First-principles data

| crystal | symmetry | case | method | result |
|---|---|---|---|---|
| Pd₃TiSi₈ | Pm-3m | same cell size and shape as NiPd₃Si₈ | r²SCAN | lowest optical phonon at the zone centre (negative if imaginary) -131.6 cm⁻¹ |
| Al₄AsBi₃ | P-43m | - | GGA-PBEsol | lowest optical phonon at the zone centre (negative if imaginary) 42.03 cm⁻¹ |
| InCuNi₂ | I-4m2 | - | PET-OMat-S (machine-learned potential) | lowest optical phonon at the zone centre (negative if imaginary) 127.8 cm⁻¹ |
| LiAuCl2 | I-42d | - | r2SCAN+D3(BJ) | lowest optical phonon at the zone centre (negative if imaginary) -78.61 cm⁻¹; mean electronic relative permittivity 3.606; long-wavelength refractive index (mean over directions) 1.899 |